1. chalcopyrite CuGaTe2, Ga vacancy, at the allowed chemical potentials that minimize its formation energy: r2SCAN+rVV10 with HSE06 band edges (remark: further charges may be stable) formation energy with Fermi level in mid gap 0.70 eV